formula & case & functional & remark & kinetic energy of the ZnCl2 along the normal (at 26.8 fs) [eV] & kinetic energy of the ZnCl2 along the normal (at 55.3 fs) [eV] & kinetic energy of the ZnCl2 along the normal (at 92.8 fs) [eV] & kinetic energy of the ZnCl2 along the normal (at 140.8 fs) [eV] & kinetic energy of the ZnCl2 along the normal (at 202.3 fs) [eV] & kinetic energy of the ZnCl2 along the normal (at 271.3 fs) [eV] \\
\hline
rearranged form of amorphous InGaZnO4 with OH, then modified (added HCl: 6.9 per nm²) & recoil ejection of ZnCl2 from the surface, kick along the outward normal to the group ZnCl2 as a whole, which has 2 Zn-Cl bonds to the surface and whose Zn lies 2.13 Å below the highest atom, 1.16 nm² cell at 0 K, one trajectory after a recoil of 2.843 eV & r2SCAN molecular dynamics & may be off, as the trajectory didn't conserve energy well; a learned potential made the glass & 2.41 & 1.68 & 1.00 & 0.58 & 0.40 & 0.35 \\